Simulation summary

When Zn3Au2Ni3 in P-4m2, No. 115 (uniaxial [001] strain of +1.5%, laterally clamped) is calculated with DFT-PBEsol, the DOS within ~0.2 eV of EF is 0.416 states/eV per atom, the strain energy is 1.727 meV per atom and the stress along the uniaxial loading direction (positive for tension) is 3.017 GPa.

When α-CF4 in C2/c, No. 15 (at 1 GPa) is calculated with rVV10 (remark: doubtful), the hole eff. mass (directional harmonic avg.) is 6.712 m_0.